Calculated properties

According to r2SCAN+rVV10, tetragonal Ca2BiAs2 (space group P4/mbm, #127) has an ε_2^inter(3 eV) of 9.4 and an ε_2^inter(5 eV) of 8.6.